Crystal & Symmetry & System & Functional & Remark & Result \\
\hline
GeSnC2 & P3m1 & - & PET-OMat-S (machine-learned potential) & - & volume 14.8 Å³ per atom \\
cobalt rhenium arsenide CoReAs$_2$ & No. 194 & - & r2SCAN-L & - & formation energy 0.03 eV per atom \\
mercury cadmium sulfide HgCd$_3$S$_4$ & No. 160 & - & DFT-PBEsol & - & density 5.533 g/cm³; mean distance to the nearest neighbour 2.529 Å; lattice constant a 4.137 Å; lattice constant c 40.47 Å; mean distance from the Cd site to its 4 nearest neighbours 2.528 Å \\
cesium gold oxide CsAuO & No. 63 & - & HSE06+BSE & - & binding energy of the lowest direct exciton 0.988 eV \\
Hf5ZrSe8 & P1 & +0.5% uniaxial strain along [001] & PET-MAD-S 1.6 (machine-learned potential) & - & energy relative to the unstrained cell 0.240 meV/atom; uniaxial stress, positive in tension 0.663 GPa \\
TaSi$_3$C$_4$ & No. 38 & - & DFT-HSE06 & doubtful: it includes the strain energy of another functional's geometry & formation energy 0.03 eV per atom \\
chromium mercury oxide CrHgO$_2$ & No. 166 & - & PET-OMat-S (machine-learned potential) & - & elastic constant C44 5.23 GPa; Poisson's ratio (Hill average) 0.388 \\
iron selenide Fe$_2$Se$_3$ & No. 148 & - & DFT (LDA) & - & magnetic moment 0.21 μB per atom \\
intermetallic Y$_2$ScZn$_6$Al$_6$ & No. 69 & - & DFT-r2SCAN & - & volume 17.8 Å³ per atom \\
CaCd$_2$AsSb & No. 156 & - & PET-OMat-S (machine-learned potential) & without LO-TO splitting & highest zone-center phonon 167 cm⁻¹ \\
B$_2$PSb & No. 122 & - & DFT-HSE06 & - & volume 14.3 Å³ per atom \\
Sr$_2$VGeO$_6$ & No. 225 & [001], [110] shear strain component = +2.25% & MVS & - & density of states within about 0.2 eV of the Fermi level 0.422 states/eV per atom; spin polarisation near the Fermi level 100 %; largest spin moment on one atom 1.027 μB \\
HfNbSe2Te2 & P3m1 & - & DFT-HSE06 & - & density of states within about 0.2 eV of the Fermi level 0.439 states/eV per atom \\
Ta4NbMo5 & P4/mmm & +2.25% shear strain between [100] and [001] & MVS & - & density of states within about 0.2 eV of the Fermi level 0.679 states/eV per atom \\
FePt3Mg2 & P4/mmm & - & HSE12s & - & density of states within about 0.2 eV of the Fermi level 0.333 states/eV per atom; spin polarisation near the Fermi level -23.98 %; largest spin moment on one atom 3.962 μB \\
MgCd$_7$S$_5$Se$_3$ & No. 156 & - & DFT-r2SCAN & - & hole mass (harmonic mean over directions) 0.423 m_e \\